First-principles data

β-Si3N4, silver at an interstitial site, charge -2, spin 1/2, about Cs symmetry, nucleus: Si with 4 N at 1.69 to 1.75 Å, 3.2 Å from the atom with the most spin, mean of 2 alike; HSE06 (remark: this charge is never the stable one; the isotropic part lacks core polarization); ²⁹Si a_iso -33.4 MHz; anisotropic ²⁹Si hyperfine constant b (A∥ = a + 2b) -1.97 MHz
3C-SiC in F-43m, cubic, vanadium on the silicon site, 3C polytype, charge 0, spin 1/2, about D2d symmetry, nucleus: Si with 4 C at 1.87 to 1.89 Å, 3.1 Å from the atom with the most spin, mean of 8 alike; HSE06 (remark: the isotropic part lacks core polarization); ²⁹Si a_iso -24.3 MHz; anisotropic ²⁹Si hyperfine constant b (A∥ = a + 2b) -1.54 MHz
hafnon (HfSiO4), boron on the silicon site complexed with the oxygen vacancy, charge +2, spin 1/2, about Cs symmetry, nucleus: Si with 4 O at 1.62 to 1.63 Å, 3.34 Å from the atom with the most spin, mean of 2 alike; PBEsol on HSE06 geometries (remark: the isotropic part lacks core polarization); ²⁹Si a_iso 3.31 MHz; anisotropic ²⁹Si hyperfine constant b (A∥ = a + 2b) -0.22 MHz
zinc-blende SiGe, boron on the germanium site complexed with fluorine at an interstitial site, an ordered alloy, charge -1, spin 1/2, about Cs symmetry, nucleus: Si with 4 Ge at 2.38 to 2.40 Å, 5.54 Å from the atom with the most spin, mean of 2 alike; PBEsol on HSE06 geometries (remark: this charge is never the stable one; probably depends on the cell's size; the isotropic part lacks core polarization); ²⁹Si a_iso -25.0 MHz; anisotropic ²⁹Si hyperfine constant b (A∥ = a + 2b) -1.91 MHz
α-quartz SiO2 in P3_221, trigonal, nitrogen on the oxygen site complexed with sulfur on the oxygen site, charge 0, spin 1/2, about C1 symmetry, nucleus: Si with 3 O at 1.61 to 1.62 Å and 1 N at 1.69 Å, 1.69 Å from the atom with the most spin; DD-PBE0 on HSE06 geometries (remark: the isotropic part lacks core polarization); ²⁹Si a_iso 40.4 MHz; anisotropic ²⁹Si hyperfine constant b (A∥ = a + 2b) -0.84 MHz
orthorhombic Si2N2O in Cmc2_1, orthorhombic, fluorine on the oxygen site complexed with oxygen on the nitrogen site, charge +1, spin 1/2, about C1 symmetry, nucleus: Si with 2 N at 1.71 Å and 1 O at 1.86 Å, with the most spin; DD-PBE0 on HSE06 geometries (remark: this charge is never the stable one; the isotropic part lacks core polarization); ²⁹Si a_iso -1396 MHz; anisotropic ²⁹Si hyperfine constant b (A∥ = a + 2b) -59.1 MHz
HfZrO4 (hafnium zirconium oxide) in Pc, monoclinic, silicon on the hafnium site complexed with the oxygen vacancy, polar orthorhombic phase, Hf and Zr in alternate (001) planes, charge +1, spin 1/2, on the O site with 2 Hf and 2 Zr at a mean 2.19 Å, about C1 symmetry, nucleus: Si with 5 O at 1.72 to 1.87 Å, part of the defect, 3.79 Å from the atom with the most spin; DD-PBE0 on HSE06 geometries (remark: this charge is never the stable one; the isotropic part lacks core polarization); ²⁹Si a_iso -6.28 MHz; anisotropic ²⁹Si hyperfine constant b (A∥ = a + 2b) -0.38 MHz
wurtzite AlN in P63mc, Si on Al's site next to a vacancy of N, charge -3, spin 1/2, about Cs symmetry, nucleus: Si with 3 Al at 2.32 to 2.35 Å and 2 N at 2.65 to 2.66 Å, part of the defect and with the most spin; HSE06 (remark: the isotropic part lacks core polarization); ²⁹Si a_iso -901 MHz; anisotropic ²⁹Si hyperfine constant b (A∥ = a + 2b) -30.1 MHz